We ran DFT (r2SCAN) on Nb on the Si site (Nb_Si) in 4H-SiC (4H polytype, quasi-cubic Si site, q = -1, spin moment 2 μB) (remark: rough, as its electronic state depends on the k-points) and found that its Nb-C bond length (3 nearest C atoms) is 2.08 angstrom, its spring constant along the Nb–C axis for each of the 3 nearest C atoms is 12.8 eV/Å², its separation between niobium and its 4th closest neighboring carbon atom is 2.22 angstrom and its k_stretch(Nb–C) for the 4th nearest C is 7.1 eV/Å².